Calculated properties

According to ωB97M-V/SMD//B3LYP-D4, H3PO4-mediated Si–Ge bond hydrolysis in SiH2(GeH3)–GeH3 (SiGe cluster model) in water (plus 3 explicit H2O, etchant conc. 1 M, proceeding directly with no adduct on a path other than the lowest found) (remark: this method missed its lab check; ωB97M-V's barriers for Ge and SiGe are far above those from measured etch rates) has a Gibbs free energy of activation ΔG‡ at 25 °C for the greatest climb from the reactants or any previously reached minimum of 136.0 kJ mol⁻¹.
According to ωB97M-V/SMD//B3LYP-D4, the aqueous cleavage of the Si-Si bond of SiH(OH)-SiH2 in the ring SiH(OH)(SiH2)3 (a cluster model of amorphous silicon) by water (+3 explicit H2O, pure H2O, direct, no adduct) (remark: this method missed its lab check) has a Gibbs free energy of activation ΔG‡ at 25 °C for the greatest climb from the reactants or any previously reached minimum of 63.0 kJ mol⁻¹ and a log10 of the reaction rate per bond in 1/s from the Eyring equation for pure water at 25 °C of 1.8.
According to PBE0-D3(BJ)/SMD//B3LYP-D4, the aqueous oxidation of the Si-H bond of Si(SiH3)3-H (a cluster model of silicon) by peracetic acid (3 further explicit waters, etchant at 1 mol/L, one-step oxidation) (remark: this method missed its lab check; B3LYP-D4 and ωB97M-V disagree, so the saddle may be misplaced) has a Gibbs free energy of activation ΔG‡ at 25 °C for the greatest climb from the reactants or any previously reached minimum of 113.6 kJ mol⁻¹ and a common logarithm of the transition-state theory (TST) rate per bond per second in 1 molar etchant at 25 °C of -7.1.
At the LC-ωPBE-D3(BJ)/SMD//B3LYP-D4 level, the aqueous oxidation of the Si-Si bond of Si(OSiH3)(SiH3)2-SiH3 (a cluster model of silicon under its native oxide) by HO2⁻ (3 additional explicit water molecules, 1 M etchant, stepwise oxidation) (remark: this method missed its lab check; rough, as its top isn't a saddle) shows a Gibbs free energy of activation ΔG‡ at 25 °C for the greatest climb from the reactants or any previously reached minimum of 34.9 kJ mol⁻¹ and a common logarithm of the transition-state theory (TST) rate per bond per second in 1 molar etchant at 25 °C of 6.7.
According to r2SCAN-D4/SMD//B3LYP-D4, the wet-etch step in which HBr in water breaks the Zr-O bond of the ZrO2 cluster model Zr(OH)3-OZr(OH)3 (pathway with the new ligand coordinating to the metal first, 3 additional explicit waters, preformed etchant complex at 1 mol/L) (remark: this method missed its lab check; the metal has fewer neighbors than in many solids, so may react far more easily than its film; the metal may hold too few waters; ωB97M-V's barriers on metals are below measured ones; forms with a further bridge, which can be much lower, were left out) has a Gibbs free energy of activation ΔG‡ at 25 °C for the greatest climb from the reactants or any previously reached minimum of 45.3 kJ mol⁻¹ and a log10 of the reaction rate per bond in 1/s from the Eyring equation at 25 °C with the preassociated etchant complex at 1 M of 4.9.
At the LC-ωPBE-D3(BJ)/SMD//B3LYP-D4 level, the aqueous cleavage of the Ge-Si bond of Ge(SiH3)2(OH)-SiH3 (a cluster model of SiGe) by OH⁻ (3 further explicit waters, etchant at 1 mol/L, direct path with no adduct) (remark: this method missed its lab check; ωB97M-V's barriers for Ge and SiGe are far above those from measured etch rates) shows a Gibbs free energy of activation ΔG‡ at 25 °C for the greatest climb from the reactants or any previously reached minimum of 105.9 kJ mol⁻¹ and a common logarithm of the transition-state theory (TST) rate per bond per second in 1 molar etchant at 25 °C of -5.8.
At the DLPNO-CCSD(T)/CBS//B3LYP-D4 plus ωB97M-V/SMD solvation level, the aqueous cleavage of the Si-N bond of Si(NH2)3-NH2 (a cluster model of silicon nitride) by acid hydrolysis with H3O⁺ (3 further explicit waters, etchant at 1 mol/L, associative path) (remark: this method missed its lab check; ωB97M-V's Si-N barriers are far below those from measured etch rates) shows a Gibbs free energy of activation ΔG‡ at 25 °C for the greatest climb from the reactants or any previously reached minimum of 43.3 kJ mol⁻¹ and a common logarithm of the transition-state theory (TST) rate per bond per second in 1 molar etchant at 25 °C of 5.2.
According to ωB97M-V/SMD//B3LYP-D4, the aqueous cleavage of the Si-N bond of Si(NH2)2(OH)-NHSiH3 (a cluster model of silicon nitride) by HO2⁻ (keeping its O-O bond) (3 additional explicit waters, etchant concentration 1 mol/L, associative mechanism, alternative to the lowest-energy path located) (remark: this method missed its lab check; ωB97M-V's Si-N barriers are far below those from measured etch rates) has a Gibbs free energy of activation ΔG‡ at 25 °C for the greatest climb from the reactants or any previously reached minimum of 46.8 kJ mol⁻¹.
According to ωB97M-V/SMD//B3LYP-D4, the aqueous cleavage of the P-O bond of PO(OH)2-OSi(OH)3 (a cluster model of phosphosilicate glass) by water (helped by H3PO4) (3 further explicit waters, etchant at 1 mol/L, associative path) (remark: this method missed its lab check) has a Gibbs free energy of activation ΔG‡ at 25 °C for the greatest climb from the reactants or any previously reached minimum of 97.5 kJ mol⁻¹, a common logarithm of the transition-state theory (TST) rate per bond per second in 1 molar etchant at 25 °C of -4.3 and a log_10 of the second-order transition-state theory rate constant per bond in M⁻¹ s⁻¹ (25 °C, dilute limit) of -4.3.
At the r2SCAN-D4/SMD//B3LYP-D4 level, the aqueous-phase H3O⁺-promoted hydrolysis of the Si–N linkage in a Si(NHSiH3)(OSiH3)(OH)-NHSiH3 cluster representing silicon oxynitride (3 additional explicit waters, etchant concentration 1 mol/L, associative mechanism, alternative to the lowest-energy path located) (remark: this method missed its lab check; ωB97M-V's Si-N barriers are far below those from measured etch rates) shows a Gibbs free energy of activation ΔG‡ at 25 °C for the greatest climb from the reactants or any previously reached minimum of 50.6 kJ mol⁻¹.
At the r2SCAN-D4/SMD//B3LYP-D4 level, the aqueous cleavage of the Si-H bond of Si(SiH3)(PH2)(OH)-H (a cluster model of silicon with phosphorus) by OH⁻ (microsolvated by 3 extra waters, 1 mol/L etchant, associative route) (remark: this method missed its lab check) shows a Gibbs free energy of activation ΔG‡ at 25 °C for the greatest climb from the reactants or any previously reached minimum of 55.3 kJ mol⁻¹ and a common logarithm of the transition-state theory (TST) rate per bond per second in 1 molar etchant at 25 °C of 3.1.
According to ωB97M-V/SMD//B3LYP-D4, the oxidation of the Ge–Ge bond in the germanium cluster model GeH2(OH)–GeH3 by peracetic acid in aqueous solution (3 additional explicit water molecules, 1 M etchant, stepwise oxidation) (remark: this method missed its lab check; B3LYP-D4 and ωB97M-V disagree, so the saddle may be misplaced; probably too high, as this functional overestimates saddles with a long O-O bond; ωB97M-V's barriers for Ge and SiGe are far above those from measured etch rates) has a Gibbs free energy of activation ΔG‡ at 25 °C for the greatest climb from the reactants or any previously reached minimum of 109.7 kJ mol⁻¹, a common logarithm of the transition-state theory (TST) rate per bond per second in 1 molar etchant at 25 °C of -6.4 and a log_10 of the second-order transition-state theory rate constant per bond in M⁻¹ s⁻¹ (25 °C, dilute limit) of -6.4.